DFT results

rev-vdW-DF2 run on transition state for inward diffusion of O at Ti5Si3(0001) with mixed Si/Ti termination, weakest-bound O_ads of 2 per cell (4.2 atoms nm⁻²), between its minimum-energy sites on the surface and in the first 2.15 Å below, coadsorbates staying on the surface (remark: the saddle leads to a state with another adatom moved) finished: signed vertical distance of O above the clean slab's top atoms = -0.02 Å, distance from the oxygen atom to its nearest titanium neighbor = 1.80 Å, distance from O to its nearest O neighbor in the adlayer = 2.41 Å, Bader charge on O = -1.21 e
rev-vdW-DF2 run on interstitial O atom beneath the Mo3Si(110) surface with Si termination, least tightly bound of 7 adsorbed O per cell (10.3 per nm²), incorporated at its most favorable site 2.15 to 4.3 Å into the slab, with the others kept on the surface finished: signed vertical distance of O above the clean slab's top atoms = -3.37 Å, distance from the oxygen atom to its nearest silicon neighbor = 1.71 Å, distance from the oxygen atom to its nearest molybdenum neighbor = 2.05 Å, distance from O to its nearest O neighbor in the adlayer = 4.21 Å, Bader charge on O = -1.43 e
rev-vdW-DF2 run on interstitial O atom beneath the RuAl(100) surface with Al termination, most favorable subsurface site in the top 2.15 Å for the most weakly adsorbed atom at a coverage of 9.8 O atoms per nm² (7 per supercell), the rest left on the surface (remark: the layer reconstructs the surface, and other reconstructions may be lower; metastable, as a structure with a displaced host atom lies lower) finished: signed vertical distance of O above the clean slab's top atoms = -0.04 Å, distance from the oxygen atom to its nearest aluminum neighbor = 1.84 Å, distance from the oxygen atom to its nearest ruthenium neighbor = 2.03 Å, distance from O to its nearest O neighbor in the adlayer = 2.44 Å, Bader charge on O = -1.34 e